Computed values

monoclinic SSeSi in P21/c, No. 14 (+1% axial strain in the [001] direction) was studied in LDA, where its theoretical smallest direct gap equals 2.446 eV.
Within N12, monoclinic C5Ge4Si7 in Pm, No. 6 is found to have a theoretical energy gap of 0.0 eV.
Within r²SCAN, monoclinic AgBaScSe3 in P21/m, No. 11 ((001) plane strained biaxially by -0.8%) is found to have a m_h* (harmonic average over directions) of 0.504 mₑ, a ΔE vs. the undeformed cell of 0.836 meV per atom and an average in-plane stress (tensile positive) of -0.572 GPa.
Within HSE12, MgTiAg4 in Cmmm is found to have a N(E) within ~0.2 eV of E_F of 0.282 states/eV per atom.
Within HLE17, Lu5BiTe4 in Immm is found to have a N(E) within ~0.2 eV of E_F of 0.472 states/eV per atom.
Within r²SCAN, tetragonal Ir8Pt in I4/mmm, No. 139 is found to have a theoretical energy gap of 0.0 eV.
monoclinic MoTa2W5 in Pm, No. 6 was studied in EAM (force field), where its min. optical phonon freq. at Γ (imag. as negative) equals 105.8 cm⁻¹.
ScAl3N4 in R3m (-2.25% biaxial strain in the (11-20) plane, other dimensions held) was studied in AK13, where its theoretical smallest direct gap equals 4.136 eV.